Simulation summary

1. a-GaZnO (Ga:Zn = 2:1), O atom (bonded to 2 Ga and 1 Zn; 3.05 Å from the defect) at an O vacancy (charge +2; the missing O was bonded to 2 Ga and 1 Zn; nearest metals Zn at 2.6 Å, Zn at 3.0 Å, Ga at 3.1 Å, Ga at 3.2 Å and Ga at 3.6 Å): LAK on r2SCAN geometries (remark: such values missed their lab check; a learned potential made the glass) quadrupole coupling C_Q of ¹⁷O 4.73 MHz